DFT results

double perovskite FeCoLa2O6 in R-3, ion: O, by: vacancy, directions: 3 by a search for hops corrected in HSE06 (with a learned potential, which alone relaxed some or all structures) (remark: here with no correction for the supercell's size) -> migration barrier for O by vacancies in all three directions, by HSE06 0.65 eV
CaZrO3 in R3c, ion: O, by: vacancy, directions: 3 by HSE06 (on a learned potential's structures, which DFT didn't relax again where its forces were small, with any size correction from that potential's own relaxations, and in HSE06's lattice) (remark: here with no correction for the supercell's size) -> migration barrier for O by vacancies in all three directions, by HSE06 0.59 eV